Crystal & Space group & Theory & Magnetic moment per atom [μB per atom] \\
\hline
Sc3Hf2 & C2/c & r2SCAN meta-GGA & 0.11 \\
V$_2$NpCsO$_8$ & C2/m & r2SCAN+U & 0.17 \\
CsUVCl6 & P312 & r2SCAN+U+rVV10 & 0.00 \\
Li5Ni4FeO10 & C2/m & r2SCAN+U & 0.45 \\
InLa$_4$Si$_3$ & Pmm2 & r2SCAN meta-GGA & 0.00 \\
Ga$_5$Pt$_2$Ti$_4$ & P2/m & r2SCAN meta-GGA & 0.00 \\
CuCo$_8$Y$_3$ & R3m & r2SCAN meta-GGA & 0.84 \\
Sn$_2$In$_6$Co & P-62m & r2SCAN meta-GGA & 0.00 \\